Simulation summary

* V4CoRu5 in P4/mmm: r²SCAN formation energy per atom -0.25 eV atom⁻¹
* Cs4CuGe2O7 in P-1: r²SCAN formation energy per atom -1.72 eV atom⁻¹
* Na3Rh3GeO8 in R-3m: r²SCAN formation energy per atom -1.46 eV atom⁻¹
* Mg3Au3Ga2 in C2/m: r²SCAN formation energy per atom -0.41 eV atom⁻¹
* La6Si11 in P2_1/c: r²SCAN formation energy per atom -0.73 eV atom⁻¹
* Ca2NiPd4Ge3 in P-4m2: r²SCAN formation energy per atom -0.61 eV atom⁻¹
* ScNi2Al in Fm-3m: r²SCAN formation energy per atom -0.62 eV atom⁻¹
* Ni3Pt in Imm2: r²SCAN formation energy per atom -0.01 eV atom⁻¹
* C13H19NO4 in P21: r2SCAN+rVV10 formation energy per atom -0.28 eV atom⁻¹
* Na6PdP2 in R-3m: r²SCAN formation energy per atom -0.46 eV atom⁻¹
* YGaSn2 in P4/mmm: r²SCAN formation energy per atom -0.45 eV atom⁻¹
* Pd3Sb2S2 in I2_13: r²SCAN formation energy per atom -0.36 eV atom⁻¹
* CaPd2Cu3 in P6/mmm: r²SCAN formation energy per atom -0.35 eV atom⁻¹
* Ti4RhAu in P4/mmm: r²SCAN formation energy per atom -0.51 eV atom⁻¹
* MgCuSn in P6_3mc: r²SCAN formation energy per atom -0.10 eV atom⁻¹
* MoRu3 in Pmmn: r²SCAN formation energy per atom -0.04 eV atom⁻¹